Simulation summary

At the DFT (PBE) level, the rock-salt SnSe (110) surface (d_slab = 10.6 Å) shows a work function of 3.85 eV. In experiments on SnSe (Pnma), the work function is 3.9 eV. At the r2SCAN meta-GGA level, the TiVSi2 (100) surface (Immm) (d_slab = 3.4 Å) shows a work function of 3.63 eV. At the WC level, the IrGe (001) surface (Pnma) (d_slab = 12.5 Å) shows a work function of 4.69 eV. At the PBE+rVV10L level, a (100) film of Ni2GeSi (about 9 Å thick) shows a work function of 4.66 eV.